formula	space group	case	theory	remark	result
cubic H7OZr4	P-43m	-	SCAN	doubtful	DOS within ~0.4 eV of EF 0.287 states/eV per atom
hexagonal ordered Rb0.5Li0.5Se	P63/mmc	-	HSE06@PBE	-	calculated energy band gap 1.8 eV
monoclinic ordered PbSnSe0.5S0.5Te	Pm	1 + 1 superlattice	LDA	doubtful: it includes the strain energy of another functional's geometry	heat of formation -0.4 eV atom⁻¹
tetragonal ordered MnCoSb0.5As0.5	P-4m2	2 + 2 superlattice	GGA-PBE	-	calculated energy band gap 0.0 eV
K2BrI	C2/m	-	PET-OMAD-S+D3(BJ) (machine-learned potential)	-	V/N 36 Å³/atom
trigonal BiCuPdSn	P3m1	-	r²SCAN	-	cell parameter a 4.228 angstrom; c lattice constant 5.371 angstrom; theoretical density 9.941 g/cm^3; average nearest-neighbor distance ⟨dNN⟩ 2.689 angstrom; mean interatomic distance between tin and its 6 nearest neighbouring atoms 2.768 angstrom
monoclinic ordered YTa0.5Nb0.5O4	P2	1 + 1 superlattice	HSE06@PBE	-	calculated energy band gap 5.6 eV
MoSSe	-	free-standing 2D crystal	HSE	doubtful	ionisation energy 5.7 eV
trigonal AlBN2	P3m1	-	PET-MAD-S 1.6 (machine-learned potential)	-	heat of formation -1.1 eV atom⁻¹
ordered HfNI0.5Br0.5	-	free-standing 2D crystal, two layers, parallel, I over Br	r²SCAN+rVV10	doubtful	EA 4.8 eV
orthorhombic GeNbSiTi	Pmm2	-	LDA	-	DOS within ~0.4 eV of EF 0.601 states/eV per atom
hexagonal ordered Hg0.5Zn0.5Se	P63mc	-	PET-OMat-S (machine-learned potential)	-	V/N 27 Å³/atom
trigonal CoIrRu	P3m1	-	SevenNet-l3i5 (machine-learned potential)	-	heat of formation 0.1 eV atom⁻¹
AsSI	Pnma	-	r²SCAN+rVV10	-	calculated energy band gap 1.5 eV
S2W	-	free-standing 2D crystal	MACE-MPA-0 (machine-learned potential)	doubtful: it includes the strain energy of another functional's geometry	heat of formation -0.8 eV atom⁻¹
hexagonal Hf2OS	P-6m2	-	GGA-PBE	-	calculated energy band gap 0.0 eV
tetragonal ordered Mg0.25Zn0.25Cd0.5O	P-4m2	1 + 1 superlattice	GGA-PBEsol	-	calculated energy band gap 0.4 eV
SnBiSbS4	-	sheet	LDA	-	heat of formation -0.4 eV atom⁻¹
triclinic ordered Zr0.5Ti0.5Cl4	P-1	2 + 2 superlattice	MACE-MPA-0+D3(BJ) (machine-learned potential)	-	Hill shear modulus 7.21 GPa; Hill Young's modulus EH 18.46 GPa; ν_VRH 0.280
STeW	-	free-standing 2D crystal, two layers, turned 180°, S over W	HSE	doubtful	EA 2.9 eV
orthorhombic HfNTi	Pmn21	-	GGA-PBE	-	DOS within ~0.4 eV of EF 0.501 states/eV per atom
hexagonal CsPSn	P63mc	-	GGA-PBEsol	-	calculated energy band gap 0.6 eV
trigonal CHfNNb	P3m1	-	r²SCAN	-	heat of formation -1.3 eV atom⁻¹
InTe	-	free-standing 2D crystal, two layers, turned 180°, Te over Te	LDA	-	EA 4.1 eV